Computed values

formula & theory & energy from the start [eV] \\
\hline
Si: silicon with 2 C, 1 N and 1 H added, and 1 Si removed, structure f2e098 & r²SCAN & -4.44 \\